DFT results

VPt2Al (Fm-3m) (on the lattice of VNi2Al) was studied in r2SCAN meta-GGA, where its average nearest-neighbour interatomic distance equals 2.489 Å and its mean distance between the platinum site and the 8 closest atoms equals 2.489 Å.